PBE0-D3(BJ)//ωB97X-D3(BJ) run on electron-impact ion-pair formation from gas-phase Ir(CO)3 producing Ir(CO)2⁻ and CO⁺ (remark: not checked against measurements) finished: thermochemical threshold at 0 K = 13.57 eV
transition-state theory on optB88-vdW//r²SCAN+rVV10 run on bare TiN(100) surface, reaction [C4H9S]* + W(CO)6 → [C4H9S]W(CO)5* + CO at a full inhibitor layer of butanethiol (bound by BuSH → C4H9S* + ½ H2; 5.6 per nm²), less one molecule per cell,, surface cell area 1.78 nm², p = 10 Pa (remark: not checked against measurements; a higher saddle may lie on the way; a structure isn't fully relaxed; an unconfirmed saddle; other bonds change too; the reference layer relaxed to a lower form; the separated products may be too high; with estimated vibrations) finished: common logarithm of the net per-site reaction rate in s⁻¹ at 150 °C, competition from other reactions ignored = -31.1, common logarithm of the net per-site reaction rate in s⁻¹ at 250 °C, competition from other reactions ignored = -25.5, common logarithm of the net per-site reaction rate in s⁻¹ at 350 °C, competition from other reactions ignored = -21.7
RPBE//rev-vdW-DF2 run on CHCHCCH adsorbed on the Ru(10-11) surface (remark: the same calculation in rev-vdW-DF2 missed its lab check) finished: formation energy with CH4(g) and H2(g) as reference states = 4.50 eV
PBEsol (partly with r²SCAN force constants) + T-matrix and Boltzmann transport run on cubic aluminum antimonide in No. 216, O interstitial, 1×10²⁰ cm⁻³ of defects in the -2 charge state, neglecting phonon-carrier scattering (remark: the same calculation in r2SCAN missed its lab check on dopants that give free carriers; the defect's scattering is probably a little low) finished: lattice thermal conductivity reduction at 300 K = 59 %, excess thermal resistivity at 300 K = 36 m K/kW